Simulation summary

According to r2SCAN+rVV10, the (12-1) surface of titanium diphosphate (P2<sub>1</sub>/c) (remark: about 0.4 eV more on a face of like energy) has a semilocal IP of 10.37 eV and a semilocal electron affinity χ = E<sub>vac</sub> − E<sub>C</sub> of 6.89 eV.
According to r2SCAN+rVV10, GdSc<sub>23</sub>Te<sub>12</sub>Se<sub>24</sub> (Pmm2) (remark: the magnetic order is undecided) has a largest local moment of 6.97 μ_B, a μ<sub>0M</sub> of 0.05 T and an energetic preference for ferromagnetism over the lowest-lying alternative ordering of 0.0 meV per magnetic atom.
According to r²SCAN, η-Ti<sub>3</sub>Cr<sub>3</sub>O has a modulus of rigidity (G) of 113 GPa and a Young's modulus (Y) of 288 GPa.
According to r²SCAN, the titanium tantalum carbide Ti<sub>2</sub>TaC<sub>3</sub> (C2/m) has a bulk modulus B of 288 GPa.
At the r²SCAN level, intermetallic LaNb<sub>7</sub>Cr<sub>16</sub> (P-43m) shows a γ (most stable face and termination) of 1.08 J m-2 and a work function of the most stable termination of the lowest-energy surface of 2.29 eV.
At the r²SCAN level, intermetallic Sc<sub>2</sub>Rh<sub>3</sub>Pb<sub>2</sub> (I4/mmm) shows a ΔH<sub>f</sub> of -0.63 eV per atom.
According to r2SCAN+rVV10, Ge<sub>3</sub>W<sub>2</sub>MoO<sub>12</sub> (C2/m) has a ΔH<sub>f</sub> of -2.01 eV per atom.
According to r²SCAN, the (20-21) surface of tantalum molybdenum nitride TaMoN<sub>2</sub> (P6<sub>3</sub>/mmc) has a surface formation energy of 2.55 J m-2.
According to a search for surface states (r2SCAN), chalcopyrite zinc silicon diphosphide has a calculated total extent of surface states into the band gap of 0.56 eV, a calculated extent of occupied surface states into the band gap of 0.00 eV and a calculated energy depth to which empty surface states extend into the bandgap of 0.56 eV.
At the r²SCAN level, the (211) surface of intermetallic LiMgPt<sub>2</sub> (Fm-3m) shows a surface formation energy of 1.60 J m-2.
According to r²SCAN, the (151) surface of tantalum nickel boride TaNiB<sub>2</sub> (Cmcm) has a work function φ of 4.50 eV.
According to r²SCAN, K2Pb2Ti2O7 (P-3) has a high-frequency dielectric constant ε<sub>∞</sub> (r2SCAN) of 3.65.
According to r²SCAN, intermetallic RhSn<sub>4</sub> (P3<sub>1</sub>21) has a modulus of rigidity (G) of 40 GPa and a Young's modulus (Y) of 103 GPa.
At the r²SCAN level, the lanthanum actinium oxide LaAcO<sub>2</sub> (R-3m) shows a mean surface energy of the equilibrium morphology of 0.81 J m-2, a Wulff area ratio A<sub>hkl</sub>/A<sub>total</sub> for the dominant form of 31 %, a Wulff shape flatness of 1.06, a particle elongation (Gibbs–Wulff construction) of 1, a Wulff crystal sphericity of 0.95 and a nanoparticle formation energy (size 5 nm) of -2.800 eV per atom.
At the HSE06 level, the indium molybdenum fluoride InMoF<sub>6</sub> (R-3) shows a calculated lowest direct bandgap of 3.52 eV, a bandgap calculated with spin–orbit coupling (SOC) of 3.47 eV, a D<sub>calc</sub> of 4.28 g cm⁻³ and an E<sub>compound</sub> − E<sub>competing</sub> phases of 8 meV atom⁻¹.
According to r²SCAN, KBiO(SO<sub>4</sub>) (P-1) has a calculated energy gap of 4.11 eV.
At the r²SCAN level, a neutral vacancy on the cadmium sublattice in LiHgCd<sub>3</sub>InTe<sub>2</sub>Se<sub>4</sub> (P-42<sub>1</sub>m) shows a change in net magnetic moment per vacancy of 0.00 μ_B.
According to r²SCAN, Ag<sub>2</sub>CuSbS<sub>4</sub> (I-42m) has a bulk modulus B of 61 GPa.
At the r2SCAN+rVV10 level, I-copper(I) tetrathiomolybdate shows a bulk modulus B of 33 GPa.
According to r²SCAN, the niobium ruthenium germanide NbRuGe (Pnma) has an average volume per atom of 15.5 Å³ per atom.
At the r2SCAN+rVV10 level, Cu<sub>2</sub>CdGeTe<sub>2</sub>S<sub>2</sub> (C2) shows a D<sub>calc</sub> of 5.57 g cm⁻³, an E<sub>compound</sub> − E<sub>competing</sub> phases of 40 meV atom⁻¹ and a cohesive energy (E<sub>coh</sub>) of 3.42 eV per atom.
According to r²SCAN, the hafnium titanium nitride HfTi<sub>2</sub>N<sub>3</sub> (C2/c) has a bulk modulus B of 278 GPa.
At the r²SCAN level, the (001) surface of intermetallic W<sub>2</sub>Re (C2/m) shows a r²SCAN adsorption energy E<sub>ads</sub> of molecularly adsorbed H<sub>2</sub>O of -0.59 eV.
According to r2SCAN+U, Ni(BF<sub>4</sub>)F (P4/n) has a largest local moment of 1.74 μ_B, a μ<sub>0M</sub> of 0.00 T and an energetic preference for ferromagnetism over the lowest-lying alternative ordering of -26 meV per magnetic atom.
At the r²SCAN level, Ti<sub>4</sub>CN<sub>3</sub> (Pm-3m) shows a ΔH<sub>f</sub> of -1.73 eV per atom.
According to r²SCAN, VRu2 (Pnma) has a ΔH<sub>f</sub> of -0.22 eV per atom.
At the r²SCAN level, Si (I-43m) shows a magnetic moment per atom of 0.00 μB per atom.
At the HSE06 level, CsBaTa2O6F (P4/mmm) shows a ΔH<sub>f</sub> of -3.05 eV per atom.
At the r²SCAN level, ordered In<sub>0.2</sub>Al<sub>0.8</sub> (P-3) shows a ΔH<sub>f</sub> of 0.04 eV per atom.
According to r2SCAN+U, the barium nickel platinum oxide Ba<sub>2</sub>NiPtO<sub>6</sub> (Fm-3m) has a calculated energy gap of 0.00 eV.
According to r²SCAN, the (110) surface of Heusler Co<sub>2</sub>FeSi has a surface formation energy of 2.32 J m-2.
At the r2SCAN+rVV10 level, pure-silica chabazite (SiO2) (R-3m) shows a modulus of rigidity (G) of 13 GPa and a Young's modulus (Y) of 37 GPa. Experimentally, SiO2 (amorphous) has a shear modulus of 31.3 GPa (293 K). Experimentally, SiO2 (amorphous, fused quartz) has a Young's modulus of 73 GPa.